| crystal | space group | case | functional | work function [eV] |
|---|---|---|---|---|
| Nb6IrSi | Pmna | (110) surface | DFT (r2SCAN) | 3.84 |